First-principles data

a collision-limit estimate on ωB97M(2)//PBE0-D3(BJ) gives the gas-phase reaction MgCp(NCO) → MgCp + NCO (remark: not checked against measurements) a log10 of the upper limit to the high-pressure-limit rate constant (s⁻¹) at 200 °C of -33.1, a log10 of the upper limit to the high-pressure-limit rate constant (s⁻¹) at 300 °C of -24.1 and a log10 of the upper limit to the high-pressure-limit rate constant (s⁻¹) at 400 °C of -17.8.
a collision-limit estimate on ωB97M-V//PBE0-D3(BJ) predicts that the gas-phase reaction Ir(allyl)(CO)2 → Ir(allyl)(CO) + CO (remark: not checked against measurements) has a log10 of the upper limit to the high-pressure-limit rate constant (s⁻¹) at 200 °C of -7.8, a log10 of the upper limit to the high-pressure-limit rate constant (s⁻¹) at 300 °C of -3.3 and a log10 of the upper limit to the high-pressure-limit rate constant (s⁻¹) at 400 °C of -0.1.
a collision-limit estimate on ωB97M(2)//PBE0-D3(BJ) predicts that the gas-phase reaction Nb(NtBu)(NH2)3 → Nb(NtBu)(NH2)2 + NH2 (remark: not checked against measurements) has a log10 of the upper limit to the high-pressure-limit rate constant (s⁻¹) at 200 °C of -24.8, a log10 of the upper limit to the high-pressure-limit rate constant (s⁻¹) at 300 °C of -17.2 and a log10 of the upper limit to the high-pressure-limit rate constant (s⁻¹) at 400 °C of -12.0.
a collision-limit estimate on PBE0-D3(BJ) gives the gas-phase reaction ZnCl(NH2) → Zn(NH2) + Cl (remark: not checked against measurements) a log10 of the upper limit to the high-pressure-limit rate constant (s⁻¹) at 200 °C of -32.1, a log10 of the upper limit to the high-pressure-limit rate constant (s⁻¹) at 300 °C of -23.6 and a log10 of the upper limit to the high-pressure-limit rate constant (s⁻¹) at 400 °C of -17.7.
a collision-limit estimate on r²SCAN-D4//PBE0-D3(BJ) predicts that the gas-phase reaction Ga(acnac) → Ga + acnac (acnac: 4-methylamino-3-penten-2-onato) (remark: not checked against measurements) has a log10 of the upper limit to the high-pressure-limit rate constant (s⁻¹) at 200 °C of -26.2, a log10 of the upper limit to the high-pressure-limit rate constant (s⁻¹) at 300 °C of -18.6 and a log10 of the upper limit to the high-pressure-limit rate constant (s⁻¹) at 400 °C of -13.3.
a collision-limit estimate on PBE0-D3(BJ) predicts that the gas-phase reaction RuO2 → RuO + O (remark: not checked against measurements; spin-orbit coupling is treated only roughly) has a log10 of the upper limit to the high-pressure-limit rate constant (s⁻¹) at 200 °C of -37.0, a log10 of the upper limit to the high-pressure-limit rate constant (s⁻¹) at 300 °C of -27.6 and a log10 of the upper limit to the high-pressure-limit rate constant (s⁻¹) at 400 °C of -20.9.
a collision-limit estimate on ωB97M(2)//PBE0-D3(BJ) predicts that the gas-phase reaction SnMe(OMe)3 → Sn(OMe)3 + Me (remark: not checked against measurements) has a log10 of the upper limit to the high-pressure-limit rate constant (s⁻¹) at 200 °C of -13.5, a log10 of the upper limit to the high-pressure-limit rate constant (s⁻¹) at 300 °C of -7.9 and a log10 of the upper limit to the high-pressure-limit rate constant (s⁻¹) at 400 °C of -4.0.
a collision-limit estimate on CCSD(T)//PBE0-D3(BJ) gives the gas-phase reaction Se(NiPr2)2 → Se(NiPr2) + NiPr2 (remark: not checked against measurements) a log10 of the upper limit to the high-pressure-limit rate constant (s⁻¹) at 200 °C of 3.3, a log10 of the upper limit to the high-pressure-limit rate constant (s⁻¹) at 300 °C of 6.3 and a log10 of the upper limit to the high-pressure-limit rate constant (s⁻¹) at 400 °C of 8.5.
a collision-limit estimate on CCSD(T)//PBE0-D3(BJ) predicts that the gas-phase reaction BH2(CF3) → BH2 + CF3 (remark: not checked against measurements) has a log10 of the upper limit to the high-pressure-limit rate constant (s⁻¹) at 200 °C of -29.2, a log10 of the upper limit to the high-pressure-limit rate constant (s⁻¹) at 300 °C of -21.0 and a log10 of the upper limit to the high-pressure-limit rate constant (s⁻¹) at 400 °C of -15.2.
a collision-limit estimate on r²SCAN-D4//PBE0-D3(BJ) predicts that the gas-phase reaction TeMe(OiPr) → TeMe + OiPr (remark: not checked against measurements; spin-orbit coupling is treated only roughly) has a log10 of the upper limit to the high-pressure-limit rate constant (s⁻¹) at 200 °C of -3.6, a log10 of the upper limit to the high-pressure-limit rate constant (s⁻¹) at 300 °C of 0.3 and a log10 of the upper limit to the high-pressure-limit rate constant (s⁻¹) at 400 °C of 3.0.
a collision-limit estimate on PBE0-D3(BJ) predicts that the gas-phase reaction Ni(PF3)4 → Ni(PF3)3 + PF3 (remark: not checked against measurements) has a log10 of the upper limit to the high-pressure-limit rate constant (s⁻¹) at 200 °C of 4.6, a log10 of the upper limit to the high-pressure-limit rate constant (s⁻¹) at 300 °C of 7.6 and a log10 of the upper limit to the high-pressure-limit rate constant (s⁻¹) at 400 °C of 9.6.
a collision-limit estimate on r²SCAN-D4//PBE0-D3(BJ) gives the gas-phase reaction B(NMe2)2(OH) → B(NMe2)2 + OH (remark: not checked against measurements) a log10 of the upper limit to the high-pressure-limit rate constant (s⁻¹) at 200 °C of -43.4, a log10 of the upper limit to the high-pressure-limit rate constant (s⁻¹) at 300 °C of -32.6 and a log10 of the upper limit to the high-pressure-limit rate constant (s⁻¹) at 400 °C of -25.1.